Computed values

one-shot HSE06 on r2SCAN+rVV10 orbitals and geometries gives an M-phase (P21/c) HfO2 (111) film with 5 layers of metal ions and vacuum on both sides (after adsorption of 1 H2O per 49 Å² on each of the two surfaces) (remark: this method missed its lab check; sensitive to the arrangement of H; the k-mesh can miss a band edge) an ionisation potential from the bulk valence band maximum averaged over the two faces of 7.86 eV.